Simulation summary

Q: What does SevenNet-l3i5 (machine-learned potential) give for spinel cadmium orthosilicate?
A: The volume is 12.2 Å³ per atom.

Q: What does PBE+D3(BJ) give for a two-dimensional structure of Sn3ZnO4 (space group Pmm2) (2L)?
A: The calculated band gap is 1.28 eV.

Q: What does PBE+D3(BJ) give for Sb7AsS12 (space group Pm)?
A: The mean distance from Sb to its 3 nearest neighbours is 2.585 Å and the mean distance from As to its 3 nearest neighbours is 2.442 Å.

Q: What does PET-OMAD-S (machine-learned potential) give for a V_{N}^× center (site 2 of 5) in Al6N5P (space group P3m1) (36-atom supercell, referenced to the pure elements)?
A: The defect formation energy is 5.27 eV.

Task: estimate the PBE0 result for a S_{i}^× center in Cd3Hg3SSe5 (space group P3m1) (36-atom supercell) (remark: doubtful).
Answer: calculated widest gap near the Fermi level 0.756 eV and calculated gap between filled and empty levels 0.756 eV

Task: estimate the LDA result for a neutral Al-on-As antisite in zinc-blende AlAs (space group F-43m) (54-atom cell) (remark: doubtful).
Answer: net spin moment of the cell 1.979 μB

Task: estimate the MACE-MPA-0 (machine-learned potential) result for the (100) surface plane of orthorhombic Ag3Sn (t_film = 4.9 Å).
Answer: surface energy 0.55 J/m²

Task: estimate the BLYP result for the (001) surface plane of FeB-type titanium monosilicide (space group Pnma) (t_film = 7.4 Å).
Answer: density of states within about 0.2 eV of the Fermi level 1.044 states/eV per atom

Task: estimate the LDA result for the (11-20) surface plane of hexagonal zinc telluride (space group P6_3mc) (t_film = 4.2 Å).
Answer: surface energy 0.35 J/m²
In the lab, ZnTe (F-43m) shows a surface energy of 0.56 J/m² ((110) face, fracture energy, fracture experiments).

Q: What does MACE-MPA-0+D3(BJ) (machine-learned potential) give for Sr4HfZrSn2O12 (space group I4/m)?
A: The volume is 13.7 Å³ per atom.

Q: What does WC give for a Hf_{Zr}^× center in ordered Hf0.5Zr0.5C (space group R-3m) (28-atom supercell, referenced to the pure elements) (remark: doubtful: it includes the strain energy of another functional's geometry)?
A: The defect formation energy is -0.12 eV.

Task: estimate the r²SCAN+rVV10 result for a Ni_{Ti} center in tausonite (strontium titanate) (1-in-8 replacement).
Answer: substitution energy 8.24 eV